Task: estimate the DFT (PBE) result for the (010) monoclinic GaIn₄Sb₅ surface (space group Cm) (9.3 Å thick film).
Answer: nearest-neighbor distance averaged over all atoms 2.792 Å, slab thickness between the outermost nuclei 7.691 Å and smallest interatomic separation 2.676 Å

Task: estimate the DFT (PBEsol) result for the (0001) surface of β-Ge3N4 (space group P63/m) (6.2 Å film).
Answer: nearest-neighbor distance averaged over all atoms 1.782 Å, slab thickness between the outermost nuclei 5.253 Å and smallest interatomic separation 1.731 Å

Q: What does DFT (PBEsol) give for the (100) tetragonal GeSiO₄ surface (space group P4̄2₁m) (4.3 Å thick film)?
A: The nearest-neighbor distance averaged over all atoms is 1.743 Å, the slab thickness between the outermost nuclei is 4.026 Å and the smallest interatomic separation is 1.705 Å.

Task: estimate the DFT (PBEsol) result for an isolated sheet of CrVBr₆.
Answer: nearest-neighbor distance averaged over all atoms 2.484 Å, geometric thickness (center to center of the outermost atoms) 2.862 Å, unit-cell edge length a 6.334 Å and average distance from Br to its 2 nearest neighbors 2.492 Å

Q: What does DFT (PBEsol) give for the (112̄0) CuPt-ordered Ga₂PAs surface (5.9 Å thick film)?
A: The nearest-neighbor distance averaged over all atoms is 2.366 Å, the slab thickness between the outermost nuclei is 4.506 Å and the smallest interatomic separation is 2.321 Å.

Task: estimate the DFT (PBE) result for the (010) orthorhombic Sc₂BiN₃ surface (space group Immm) (4.8 Å thick film).
Answer: nearest-neighbor distance averaged over all atoms 2.140 Å, slab thickness between the outermost nuclei 2.723 Å and smallest interatomic separation 2.075 Å

Task: estimate the DFT (PBEsol) result for the (010) surface of HfZrSi2 (space group Pmc21) (10.5 Å film).
Answer: nearest-neighbor distance averaged over all atoms 2.552 Å, slab thickness between the outermost nuclei 9.434 Å and smallest interatomic separation 2.406 Å

Q: What does DFT (PBEsol) give for the (100) tetragonal TlCr₂ surface (space group I4/mmm) (7.6 Å thick film) (remark: doubtful)?
A: The nearest-neighbor distance averaged over all atoms is 2.298 Å, the slab thickness between the outermost nuclei is 6.710 Å and the smallest interatomic separation is 2.019 Å.